Relaxed structures from a DFT study of these cases:
- an O vacancy with added N near the interface of orthorhombic Hf0.5Zr0.5O2(100) on amorphous Al2O3
- an O vacancy near the interface of orthorhombic Hf0.5Zr0.5O2(100) on amorphous Al2O3

They can include metastable forms and reference structures, such as a clean host or a free molecule. Learned potentials proposed many of the starting structures, and made any amorphous part.

A periodic cell (Al54Hf25NO180Zr25, charge +4, net moment 1 μB), relaxed in r2SCAN:
285
Lattice="11.3069 0 0 0.0483 11.343 0 0 0 24.4208" pbc="T T T"
O 2.331 5.881 -0.001
O 6.207 1.617 0.098
O 7.118 4.02 0.064
O 3.635 8.177 0.1
O 7.547 8.674 0.09
O 4.48 10.784 0.092
O 1.399 3.401 0.188
O 4.666 4.506 0.202
O 8.762 6.15 0.21
O 10.06 10.119 0.35
O 8.929 2.169 0.459
O 11.039 6.456 0.462
O 1.78 10.971 0.523
Zr 6.416 11.112 0.923
Zr 1.907 1.623 1.136
Zr 4.145 6.395 1.051
Zr 8.868 4.219 1.168
Zr 11.065 8.469 1.266
Hf 5.519 3.05 1.45
Hf 3.249 9.733 1.442
Hf 9.856 0.637 1.52
Hf 1.089 5.03 1.458
Hf 7.521 7.241 1.514
O 3.782 1.835 1.805
O 8.168 10.944 1.959
O 10.649 4.034 2.071
O 1.538 8.598 2.052
O 5.898 6.198 2.239
O 9.437 7.915 2.409
O 0.387 1.139 2.494
O 2.807 5.631 2.533
O 5.08 10.215 2.464
O 7.295 3.414 2.562
O 6.056 1.223 2.695
O 3.845 8.003 2.716
O 1.619 3.4 2.792
O 8.348 5.676 2.778
O 10.599 10.225 2.797
O 0.363 6.389 3.073
O 7.089 8.548 3.085
O 2.631 10.963 3.094
O 9.372 1.77 3.197
O 4.871 3.941 3.218
Zr 4.337 0.656 3.701
Zr 8.791 9.681 3.683
Zr 11.127 2.893 3.787
Zr 2.098 7.43 3.768
Zr 6.572 5.135 3.855
Hf 9.866 6.378 4.049
Hf 7.536 1.858 4.062
Hf 3.069 4.089 4.111
Hf 5.304 8.674 4.06
Hf 0.798 10.917 4.069
O 3.16 2.03 4.629
O 0.932 8.876 4.623
O 7.697 11.13 4.605
O 9.986 4.352 4.656
O 5.432 6.632 4.697
O 0.134 1.288 5.128
O 2.397 5.833 5.125
O 9.197 8.108 5.069
O 4.663 10.404 5.107
O 6.915 3.546 5.2
O 5.792 1.315 5.383
O 1.287 3.564 5.407
O 8.077 5.842 5.369
O 3.53 8.145 5.357
O 10.334 10.396 5.379
O 8.836 2.051 5.812
O 4.329 4.303 5.842
O 11.118 6.59 5.79
O 6.61 8.874 5.766
O 2.059 11.095 5.822
Zr 10.992 8.655 6.346
Zr 1.937 1.803 6.393
Zr 8.725 4.102 6.396
Zr 4.209 6.382 6.376
Zr 6.5 10.907 6.357
Hf 9.969 0.641 6.689
Hf 5.478 2.891 6.74
Hf 0.944 5.166 6.693
Hf 7.749 7.444 6.667
Hf 3.24 9.719 6.697
O 3.771 1.729 7.298
O 10.561 4.03 7.303
O 6.061 6.301 7.251
O 1.511 8.614 7.283
O 8.315 10.847 7.271
O 0.432 1.129 7.742
O 2.705 5.678 7.71
O 9.512 7.967 7.738
O 7.245 3.435 7.794
O 5.024 10.226 7.773
O 1.592 3.4 8.042
O 8.423 5.703 7.995
O 3.879 7.971 7.966
O 10.647 10.217 7.997
O 6.123 1.185 8.094
O 7.151 8.573 8.386
O 9.38 1.813 8.464
O 4.879 4.044 8.474
O 0.356 6.313 8.459
O 2.671 10.832 8.506
Zr 4.359 0.602 9.032
Zr 11.07 2.911 9.021
Zr 6.582 5.211 8.989
Zr 2.09 7.432 8.966
Zr 8.857 9.711 8.994
Hf 3.056 4.102 9.3
Hf 9.861 6.42 9.318
Hf 5.35 8.641 9.306
Hf 0.794 10.855 9.271
Hf 7.587 1.934 9.404
O 5.367 6.623 9.839
O 0.897 8.831 9.937
O 7.81 11.232 9.905
O 3.293 2.067 9.951
O 10.031 4.417 10.006
O 2.415 5.806 10.234
O 0.19 1.24 10.307
O 6.933 3.649 10.41
O 9.279 8.146 10.405
O 4.76 10.372 10.499
O 8.042 5.939 10.559
O 3.482 8.162 10.632
O 10.355 10.457 10.646
O 1.308 3.541 10.702
O 5.854 1.343 10.9
O 6.795 8.898 10.882
O 8.928 2.123 11.12
O 4.331 4.369 11.175
O 2.082 10.976 11.186
O 11.048 6.656 11.257
Zr 1.926 1.651 11.481
Zr 4.069 6.402 11.587
Zr 11.034 8.747 11.621
Zr 6.716 10.806 11.564
Zr 8.631 4.199 11.665
Hf 0.798 5.097 11.907
Hf 7.817 7.42 11.896
Hf 10.092 0.762 12.049
Hf 3.347 9.658 12.049
Hf 5.296 2.937 12.093
O 5.932 6.81 12.411
O 3.498 1.987 12.717
O 10.446 4.142 12.675
O 2.336 6.06 12.691
O 8.524 10.905 12.663
O 1.466 8.653 12.802
O 0.48 1.662 12.915
O 7.108 3.222 12.972
O 8.257 5.762 13.133
O 9.35 8.221 13.24
O 10.956 10.368 13.282
O 5.88 0.023 13.449
O 3.846 7.848 13.364
N 5.355 10.012 13.373
O 6.496 9.105 13.469
O 1.405 3.933 13.834
O 9.534 1.947 13.875
O 2.934 10.466 13.91
Al 11.039 2.995 13.954
Al 5.507 7.588 14.016
Al 9.306 9.925 14.033
Al 2.912 2.912 14.141
O 4.433 3.823 14.067
Al 2.113 7.213 14.058
Al 8.015 2.645 14.346
Al 1.237 9.943 14.254
O 0.282 6.433 14.464
Al 7.704 5.611 14.809
O 5.947 6.001 14.826
Al 10.112 7.38 14.776
Al 6.583 0.055 15.101
Al 4.183 9.915 15.143
Al 4.442 5.112 15.236
O 2.781 5.848 15.262
O 1.728 8.452 15.306
O 8.101 10.444 15.291
O 7.067 1.669 15.39
O 8.191 4.039 15.411
Al 1.007 5.012 15.393
O 10.288 9.033 15.443
O 2.318 2.17 15.517
O 10.879 3.867 15.587
O 5.214 8.403 15.57
O 8.823 6.646 15.717
O 0.847 11.017 15.67
O 5.159 11.203 15.947
Al 1.672 0.99 16.541
O 3.236 9.946 16.633
Al 9.457 3.889 16.698
Al 11.172 9.969 16.677
O 4.404 4.819 16.97
Al 2.29 8.58 17.01
Al 8.357 10.185 17.042
Al 7.38 1.92 17.123
Al 6.087 8.088 17.107
O 1.218 5.246 17.217
O 9.125 2.233 17.284
O 6.634 6.388 17.439
O 7.844 8.563 17.383
O 9.92 10.816 17.525
Al 2.949 5.614 17.608
Al 4.348 11 17.583
O 7.338 0.207 17.672
O 6.478 3.182 17.735
Al 8.555 6.841 17.713
O 0.472 1.397 17.788
O 3.182 7.333 17.812
O 2.829 0.715 17.858
Al 5.933 4.785 17.902
O 0.828 9.136 17.875
O 9.049 5.042 17.962
O 5.342 9.393 17.997
O 10.351 7.153 18.235
Al 10.125 1.126 18.322
Al 0.226 5.852 18.582
O 5.111 0.352 19.001
Al 1.669 1.107 19.192
Al 0.069 8.315 19.322
Al 6.911 0.11 19.416
O 3.146 5.332 19.384
O 1.243 6.975 19.493
O 5.88 4.872 19.66
O 8.005 6.771 19.693
Al 5.041 9.174 19.685
O 10.227 2.151 19.807
O 1.711 2.854 19.779
O 10.877 4.752 19.787
Al 3.084 7.227 19.823
O 8.849 0.204 19.897
O 5.026 7.436 19.897
O 3.261 9.178 19.899
Al 9.068 5.114 19.951
O 0.547 11.191 19.974
O 9.837 8.899 20.116
O 6.854 1.617 20.347
O 8.125 3.701 20.314
Al 3.087 3.864 20.311
Al 6.333 6.395 20.33
O 4.478 2.821 20.38
Al 0.118 3.226 20.429
O 6.454 10.041 20.351
O 2.786 0.53 20.509
Al 4.461 1.073 20.454
Al 6.293 3.349 20.526
Al 8.626 1.988 20.627
Al 10.271 10.584 20.637
Al 2.066 10.238 20.749
O 0.833 8.933 20.974
Al 8.913 7.701 21.13
O 9.31 5.98 21.556
O 3.04 7.164 21.829
O 5.014 0.298 21.972
O 2.547 4.299 21.993
O 7.735 8.709 22.017
O 0.238 2.781 22.137
O 6.42 6.238 22.075
Al 6.333 10.316 22.099
O 6.257 3.5 22.317
O 8.753 2.047 22.393
Al 0.268 8.117 22.41
O 2.759 10.105 22.44
O 10.293 10.582 22.388
O 0.464 6.349 22.452
O 5.295 8.904 22.532
Al 2.126 5.901 22.667
Al 3.594 8.567 22.793
Al 1.805 2.981 22.942
O 9.86 7.994 22.852
Al 3.646 0.146 23.096
Al 6.586 7.783 23.087
Al 10.073 5.968 23.223
O 2.727 1.592 23.412
Al 7.341 2.499 23.429
Al 10.197 2.469 23.387
Al 6.04 4.974 23.391
Al 8.842 9.581 23.375
O 7.435 10.876 23.39
O 10.015 4.211 23.769
O 0.782 8.93 23.85
Al 0.247 10.702 23.784
O 11.138 1.115 24.231
O 5.979 6.679 24.345

A periodic cell (Al54Hf25NO180Zr25, charge +2, net moment 1 μB), relaxed in r2SCAN:
285
Lattice="11.3069 0 0 0.0483 11.343 0 0 0 24.4208" pbc="T T T"
O 6.203 1.588 0.101
O 7.099 3.97 0.076
O 8.612 6.138 0.144
O 3.616 8.191 0.096
O 7.488 8.725 0.11
O 4.485 10.771 0.083
O 1.39 3.417 0.172
O 4.683 4.485 0.218
O 10.065 10.102 0.359
O 8.939 2.182 0.453
O 11.119 6.463 0.51
O 1.806 10.997 0.512
Zr 6.419 11.085 0.927
Zr 4.135 6.393 1.038
Zr 1.908 1.654 1.135
Zr 8.861 4.277 1.136
Zr 11.088 8.344 1.207
Hf 1.068 5.079 1.408
Hf 3.241 9.737 1.444
Hf 9.86 0.633 1.527
Hf 5.536 3.043 1.452
Hf 7.533 7.23 1.485
O 3.784 1.822 1.804
O 1.539 8.598 2.048
O 8.165 10.954 1.957
O 10.644 4.035 2.059
O 5.919 6.182 2.222
O 9.435 7.932 2.403
O 0.399 1.147 2.487
O 2.79 5.645 2.521
O 5.079 10.217 2.461
O 7.304 3.419 2.571
O 6.061 1.219 2.705
O 3.857 8.004 2.715
O 1.625 3.401 2.78
O 8.362 5.684 2.778
O 10.577 10.276 2.825
O 0.368 6.4 3.098
O 7.089 8.55 3.097
O 2.634 10.951 3.107
O 9.379 1.767 3.203
O 4.87 3.943 3.216
Zr 4.34 0.652 3.704
Zr 8.799 9.676 3.678
Zr 11.133 2.906 3.765
Zr 6.583 5.136 3.845
Zr 2.107 7.434 3.764
Hf 9.869 6.386 4.048
Hf 7.544 1.859 4.064
Hf 3.063 4.096 4.097
Hf 5.317 8.667 4.061
Hf 0.792 10.916 4.066
O 3.164 2.031 4.623
O 0.935 8.875 4.625
O 7.703 11.126 4.611
O 9.987 4.354 4.654
O 5.43 6.624 4.692
O 0.139 1.292 5.124
O 2.404 5.835 5.127
O 9.206 8.111 5.078
O 4.677 10.401 5.108
O 6.923 3.549 5.204
O 5.797 1.316 5.385
O 1.294 3.566 5.4
O 8.08 5.85 5.369
O 3.54 8.141 5.361
O 10.347 10.391 5.394
O 8.834 2.044 5.822
O 4.33 4.297 5.844
O 11.116 6.58 5.801
O 6.609 8.861 5.794
O 2.07 11.094 5.826
Zr 1.946 1.802 6.383
Zr 8.736 4.105 6.393
Zr 4.221 6.376 6.381
Zr 11.007 8.648 6.351
Zr 6.511 10.907 6.363
Hf 9.98 0.636 6.685
Hf 5.49 2.894 6.742
Hf 0.95 5.161 6.698
Hf 7.761 7.438 6.685
Hf 3.252 9.713 6.699
O 3.78 1.727 7.294
O 10.572 4.002 7.295
O 6.076 6.285 7.253
O 1.53 8.591 7.274
O 8.329 10.828 7.277
O 0.444 1.127 7.739
O 2.718 5.669 7.716
O 7.266 3.424 7.801
O 9.528 7.964 7.754
O 5.037 10.218 7.774
O 1.604 3.395 8.044
O 8.442 5.696 7.986
O 3.891 7.966 7.976
O 10.676 10.21 7.984
O 6.135 1.176 8.083
O 7.173 8.546 8.443
O 9.393 1.774 8.476
O 4.892 4.027 8.481
O 0.361 6.295 8.455
O 2.68 10.831 8.496
Zr 4.366 0.602 9.028
Zr 11.089 2.886 9.026
Zr 6.615 5.192 9.004
Zr 2.094 7.422 8.978
Zr 8.903 9.698 9.001
Hf 3.068 4.095 9.306
Hf 9.87 6.396 9.344
Hf 5.365 8.62 9.322
Hf 0.809 10.859 9.272
Hf 7.606 1.9 9.409
O 5.374 6.598 9.821
O 0.919 8.843 9.914
O 7.757 11.176 9.893
O 3.278 2.055 9.951
O 10.014 4.361 9.983
O 2.42 5.794 10.248
O 0.198 1.225 10.321
O 6.931 3.603 10.412
O 9.276 8.123 10.422
O 4.767 10.36 10.477
O 8.057 5.874 10.556
O 3.505 8.15 10.63
O 10.312 10.453 10.607
O 1.316 3.538 10.714
O 5.815 1.328 10.864
O 6.727 8.864 11.019
O 8.897 2.025 11.154
O 4.336 4.352 11.175
O 11.112 6.622 11.2
O 2.109 10.978 11.165
Zr 1.91 1.646 11.494
Zr 4.123 6.4 11.592
Zr 11.051 8.766 11.636
Zr 6.68 10.813 11.55
Zr 8.651 4.14 11.658
Hf 0.859 5.116 11.92
Hf 7.872 7.387 11.966
Hf 3.349 9.653 12.036
Hf 5.298 2.918 12.082
Hf 10.085 0.649 12.155
O 5.936 6.73 12.393
O 10.494 4.131 12.645
O 3.5 1.978 12.725
O 2.429 6.035 12.732
O 8.471 10.741 12.715
O 1.539 8.588 12.767
O 0.468 1.657 12.937
O 7.094 3.184 12.976
O 8.292 5.667 13.125
O 9.631 8.081 13.139
O 11.12 10.367 13.102
O 5.87 0.201 13.442
O 3.949 7.921 13.377
N 5.216 10.343 13.374
O 7.288 8.395 13.739
O 9.511 1.958 13.891
Al 11.037 2.998 13.944
O 1.435 3.914 13.869
O 2.897 10.464 13.907
Al 2.167 7.231 14.047
Al 5.677 7.629 14.001
O 4.441 3.81 14.094
Al 8.705 9.513 14.07
Al 2.932 2.885 14.165
Al 1.209 9.949 14.197
Al 8.002 2.674 14.369
O 0.346 6.39 14.435
Al 10.2 7.351 14.745
Al 7.736 5.65 14.801
O 5.976 6.014 14.851
Al 4.179 9.946 15.122
Al 6.455 0.176 15.161
Al 4.477 5.131 15.224
O 2.813 5.876 15.304
O 1.637 8.453 15.282
O 7.035 1.747 15.444
O 8.181 4.065 15.431
Al 1.027 4.995 15.388
O 10.099 9.043 15.384
O 7.864 10.46 15.353
O 2.334 2.116 15.528
O 5.289 8.502 15.524
O 10.879 3.869 15.584
O 0.789 11.002 15.632
O 8.914 6.617 15.717
O 5.028 11.322 15.963
Al 1.629 0.949 16.529
O 3.215 9.922 16.608
Al 11.052 9.966 16.587
Al 9.46 3.92 16.698
O 4.422 4.845 16.967
Al 2.213 8.6 16.98
Al 6.106 8.123 17.074
Al 8.273 10.231 17.061
Al 7.373 1.979 17.168
O 1.208 5.261 17.209
O 9.114 2.269 17.304
O 6.644 6.421 17.438
O 7.855 8.578 17.393
Al 2.95 5.656 17.547
O 9.854 10.852 17.478
Al 4.288 10.996 17.595
O 7.285 0.266 17.705
Al 8.566 6.853 17.705
O 0.437 1.404 17.77
O 6.458 3.211 17.811
O 3.148 7.376 17.783
O 0.734 9.159 17.811
O 2.767 0.673 17.87
Al 5.931 4.827 17.917
O 9.044 5.056 17.976
O 5.349 9.422 17.972
O 10.34 7.161 18.247
Al 10.099 1.132 18.328
Al 0.23 5.87 18.585
O 5.056 0.328 19.039
Al 1.622 1.123 19.185
O 3.131 5.362 19.341
Al 0.043 8.346 19.305
Al 6.876 0.141 19.438
O 1.237 7.021 19.468
O 1.692 2.879 19.748
O 5.858 4.911 19.676
O 7.999 6.787 19.707
Al 5.035 9.214 19.666
O 10.224 2.176 19.808
O 10.879 4.779 19.794
Al 3.074 7.258 19.794
O 8.845 0.23 19.885
O 5.019 7.473 19.878
O 3.248 9.22 19.859
Al 9.067 5.145 19.975
O 0.514 11.201 19.956
O 9.818 8.913 20.127
O 8.118 3.728 20.316
Al 3.072 3.893 20.273
Al 6.322 6.431 20.341
O 6.847 1.643 20.352
O 4.461 2.841 20.363
Al 0.112 3.251 20.435
O 6.464 10.048 20.354
O 2.735 0.568 20.521
Al 4.412 1.094 20.472
Al 6.283 3.376 20.524
Al 8.623 2.018 20.629
Al 10.252 10.599 20.647
Al 2.054 10.257 20.745
O 0.818 8.958 20.96
Al 8.909 7.706 21.148
O 9.319 6.005 21.578
O 3.035 7.192 21.797
O 4.995 0.308 21.968
O 2.532 4.317 21.953
O 7.738 8.707 22.039
O 0.238 2.791 22.136
O 6.417 6.246 22.078
Al 6.322 10.326 22.104
O 6.257 3.503 22.317
O 8.759 2.066 22.391
O 0.466 6.369 22.434
Al 0.274 8.126 22.403
O 2.77 10.118 22.418
O 10.28 10.596 22.393
O 5.29 8.909 22.518
Al 2.126 5.922 22.643
Al 3.587 8.576 22.794
Al 1.811 3.004 22.931
O 9.869 8.01 22.899
Al 3.635 0.152 23.114
Al 6.575 7.788 23.098
Al 10.06 6.017 23.294
O 2.742 1.62 23.4
Al 7.339 2.478 23.439
Al 10.198 2.486 23.405
Al 6.052 4.975 23.41
Al 8.84 9.601 23.395
O 7.442 10.899 23.366
O 10.031 4.238 23.774
O 0.812 8.96 23.82
Al 0.241 10.701 23.804
O 11.14 1.118 24.231
O 5.914 6.695 24.328
O 2.406 5.852 24.373

A periodic cell (Al54Hf25NO180Zr25, net moment 1 μB), relaxed in r2SCAN:
285
Lattice="11.3069 0 0 0.0483 11.343 0 0 0 24.4208" pbc="T T T"
O 6.203 1.595 0.094
O 7.11 3.971 0.074
O 3.626 8.19 0.109
O 7.528 8.688 0.095
O 4.489 10.774 0.089
O 1.396 3.408 0.164
O 4.69 4.482 0.211
O 8.626 6.124 0.157
O 10.081 10.082 0.376
O 8.937 2.176 0.454
O 11.13 6.45 0.508
O 1.807 10.992 0.522
Zr 6.418 11.108 0.942
Zr 4.146 6.395 1.044
Zr 1.913 1.65 1.142
Zr 8.867 4.273 1.153
Zr 11.099 8.319 1.224
Hf 1.083 5.075 1.414
Hf 9.87 0.628 1.542
Hf 5.546 3.054 1.456
Hf 7.548 7.231 1.496
Hf 3.25 9.745 1.459
O 3.789 1.831 1.797
O 8.168 10.956 1.952
O 10.657 4.036 2.052
O 1.545 8.614 2.055
O 5.929 6.183 2.212
O 9.439 7.943 2.416
O 0.411 1.157 2.497
O 2.795 5.661 2.523
O 5.084 10.237 2.473
O 7.311 3.433 2.567
O 6.068 1.234 2.695
O 3.863 8.022 2.725
O 1.632 3.415 2.778
O 8.37 5.694 2.791
O 10.566 10.306 2.856
O 0.366 6.428 3.087
O 7.087 8.56 3.095
O 2.639 10.963 3.117
O 9.387 1.785 3.195
O 4.873 3.958 3.207
Zr 4.346 0.676 3.72
Zr 8.795 9.69 3.703
Zr 11.142 2.922 3.78
Zr 2.108 7.464 3.784
Zr 6.583 5.163 3.862
Hf 7.556 1.879 4.069
Hf 3.067 4.12 4.106
Hf 9.876 6.411 4.074
Hf 5.319 8.696 4.084
Hf 0.798 10.934 4.099
O 3.163 2.054 4.616
O 9.993 4.375 4.645
O 0.931 8.896 4.634
O 7.705 11.149 4.609
O 5.427 6.651 4.679
O 0.141 1.319 5.139
O 2.403 5.863 5.122
O 9.205 8.14 5.095
O 4.679 10.434 5.131
O 6.93 3.571 5.186
O 5.797 1.347 5.353
O 1.297 3.597 5.393
O 8.087 5.876 5.381
O 3.544 8.173 5.371
O 10.361 10.418 5.426
O 8.838 2.062 5.813
O 4.337 4.333 5.824
O 11.118 6.614 5.807
O 6.614 8.891 5.795
O 2.067 11.117 5.848
Zr 1.942 1.836 6.41
Zr 8.736 4.125 6.408
Zr 4.22 6.416 6.398
Zr 11.002 8.69 6.404
Zr 6.511 10.95 6.382
Hf 9.988 0.661 6.734
Hf 5.491 2.922 6.729
Hf 0.958 5.194 6.712
Hf 7.763 7.477 6.713
Hf 3.256 9.745 6.75
O 6.077 6.317 7.233
O 3.789 1.745 7.275
O 10.573 4.041 7.283
O 1.531 8.613 7.281
O 8.326 10.847 7.281
O 2.72 5.716 7.703
O 0.457 1.179 7.766
O 7.248 3.473 7.763
O 9.528 8.004 7.775
O 5.065 10.242 7.817
O 6.161 1.2 8.002
O 1.614 3.444 8.018
O 8.444 5.731 8.001
O 3.896 8.001 7.984
O 10.663 10.277 8.039
O 9.376 1.845 8.454
O 4.893 4.06 8.453
O 0.35 6.319 8.464
O 7.161 8.555 8.454
O 2.705 10.809 8.531
Zr 4.4 0.643 9.036
Zr 11.089 2.938 9.024
Zr 6.606 5.239 9.009
Zr 2.102 7.438 8.991
Zr 8.877 9.763 9.064
Hf 3.096 4.079 9.331
Hf 7.582 1.945 9.4
Hf 9.858 6.45 9.368
Hf 5.364 8.661 9.386
Hf 0.84 10.9 9.378
O 5.342 6.617 9.817
O 3.273 2.078 9.894
O 0.884 8.807 9.931
O 7.769 11.234 9.925
O 10.015 4.433 9.995
O 2.399 5.784 10.232
O 11.278 1.27 10.359
O 6.987 3.687 10.351
O 9.254 8.172 10.457
O 1.262 3.531 10.647
O 8.015 5.995 10.576
O 3.486 8.127 10.646
O 4.691 10.433 10.595
O 5.78 1.423 10.653
O 10.338 10.434 10.677
O 6.697 8.941 10.983
O 8.799 2.123 11.172
O 4.306 4.287 11.196
O 11.063 6.653 11.249
O 1.956 10.837 11.31
Zr 1.843 1.594 11.376
Zr 4.069 6.31 11.595
Zr 8.574 4.261 11.676
Zr 11.045 8.758 11.652
Zr 6.599 10.975 11.684
Hf 0.783 5.071 11.883
Hf 7.773 7.527 11.973
Hf 10.031 0.775 12.062
Hf 3.358 9.605 12.069
Hf 5.3 2.768 12.201
O 5.893 6.678 12.385
O 3.412 1.942 12.666
O 10.42 4.159 12.655
O 2.317 6.002 12.714
O 8.49 10.842 12.656
O 0.406 1.65 12.923
O 1.466 8.595 12.852
O 7.075 3.466 12.995
O 6.037 1.011 13.161
O 8.305 5.844 13.16
O 9.461 8.202 13.228
O 10.961 10.35 13.317
O 3.837 7.77 13.385
N 5.824 9.884 13.505
O 6.8 8.698 13.605
O 9.446 1.984 13.849
O 1.354 3.914 13.843
Al 10.975 2.988 13.923
O 3.039 10.385 13.93
Al 5.509 7.496 14.004
Al 9.28 9.894 14.025
Al 2.832 2.847 14.074
O 4.369 3.739 14.086
Al 2.11 7.178 14.069
Al 1.288 9.912 14.247
Al 7.897 2.638 14.308
O 0.283 6.407 14.503
Al 6.482 0.076 14.672
Al 7.698 5.585 14.787
O 5.935 5.91 14.833
Al 10.106 7.352 14.764
Al 4.352 9.851 15.098
Al 4.435 5.027 15.233
O 8.07 10.507 15.214
O 2.777 5.795 15.32
O 1.717 8.421 15.329
O 7.072 1.609 15.395
O 8.144 4.016 15.419
Al 0.98 4.966 15.392
O 2.299 2.145 15.503
O 10.235 8.997 15.483
O 10.84 3.845 15.584
O 5.198 8.286 15.588
O 8.835 6.598 15.732
O 0.875 10.963 15.676
O 5.232 11.218 15.863
Al 1.702 0.942 16.515
O 3.32 9.93 16.58
Al 9.413 3.876 16.678
Al 11.158 9.93 16.669
Al 8.316 10.214 16.935
O 4.425 4.786 16.98
Al 2.327 8.608 16.994
Al 7.359 1.856 17.085
Al 6.127 8.064 17.081
O 1.203 5.204 17.225
O 9.116 2.22 17.27
O 7.871 8.563 17.337
Al 2.947 5.61 17.538
O 6.661 6.369 17.454
O 9.906 10.812 17.5
Al 4.424 11.013 17.5
O 7.374 0.191 17.73
Al 8.578 6.829 17.678
O 2.864 0.688 17.832
O 0.503 1.361 17.768
O 6.505 3.143 17.756
O 3.166 7.326 17.809
Al 5.961 4.753 17.893
O 0.848 9.139 17.88
O 9.06 5.028 17.971
O 5.389 9.38 17.968
Al 10.142 1.127 18.245
O 10.364 7.14 18.24
Al 0.229 5.825 18.584
O 5.13 0.32 18.988
Al 1.696 1.073 19.167
O 3.15 5.312 19.343
Al 0.09 8.298 19.323
Al 6.944 0.077 19.44
O 1.246 6.949 19.498
Al 5.043 9.17 19.645
O 5.901 4.858 19.657
O 8.02 6.763 19.703
O 10.225 2.098 19.774
O 1.711 2.821 19.763
O 10.884 4.717 19.79
Al 3.092 7.206 19.792
O 5.036 7.428 19.878
O 3.266 9.162 19.871
O 8.821 0.152 20.001
Al 9.078 5.105 19.966
O 0.568 11.175 19.985
O 9.866 8.875 20.14
O 8.147 3.677 20.319
Al 3.086 3.849 20.277
Al 6.345 6.389 20.321
Al 4.49 1.056 20.437
O 6.846 1.599 20.359
O 4.483 2.809 20.365
Al 0.112 3.179 20.412
O 6.443 10.013 20.363
O 2.813 0.51 20.485
Al 6.309 3.337 20.527
Al 8.63 1.95 20.631
Al 2.087 10.221 20.743
Al 10.285 10.569 20.656
O 0.859 8.916 20.974
Al 8.929 7.68 21.139
O 9.338 5.978 21.571
O 3.066 7.157 21.812
O 5.022 0.292 21.972
O 2.539 4.287 21.954
O 7.764 8.691 22.03
O 0.232 2.756 22.126
O 6.442 6.224 22.065
Al 6.339 10.304 22.109
O 6.274 3.491 22.317
O 8.768 2.044 22.395
O 0.482 6.348 22.442
Al 0.289 8.107 22.417
O 2.795 10.096 22.422
O 10.319 10.56 22.407
O 5.313 8.889 22.54
Al 2.141 5.896 22.646
Al 3.61 8.553 22.801
Al 1.804 2.979 22.924
O 9.884 7.981 22.906
Al 3.655 0.142 23.101
Al 6.603 7.765 23.09
Al 10.071 5.998 23.294
O 2.737 1.596 23.387
Al 7.357 2.475 23.446
Al 10.199 2.471 23.411
Al 6.06 4.967 23.407
Al 8.857 9.579 23.404
O 7.454 10.876 23.38
O 10.036 4.223 23.774
O 0.827 8.939 23.836
Al 0.255 10.681 23.823
O 11.139 1.105 24.241
O 5.92 6.682 24.314
O 2.418 5.842 24.377
